Simulation summary

[DFT-PBE] monoclinic ordered HgIn1.5Ga0.5Se4 (C2, no. 5) (remark: doubtful: it includes the strain energy of another functional's geometry): energy of mixing from HgIn2Se4 and HgGa2Se4 in the I-4 structure = 2.966 meV/atom
[DFT (LDA)] monoclinic HgInGaSe4 (C2, no. 5) (remark: doubtful: it includes the strain energy of another functional's geometry): energy of mixing from HgIn2Se4 and HgGa2Se4 in the I-4 structure = -4.373 meV/atom